Computed values

At the r2SCAN level, SrRhGa6 (P4/mmm) shows a PDOS(E_F) of strontium 4d orbitals per eV per atom of Sr of 0.32, a PDOS(E_F) of rhodium 4d orbitals per eV per atom of Rh of 0.36, a PDOS(E_F) of gallium 4s orbitals per eV per atom of Ga of 0.036 and a PDOS(E_F) of gallium 4p orbitals per eV per atom of Ga of 0.27.

At the r2SCAN+rVV10 level, SrAu2(NH3)2 (C2/m) shows a DOS at E_F with SOC of 0.009 per eV per atom.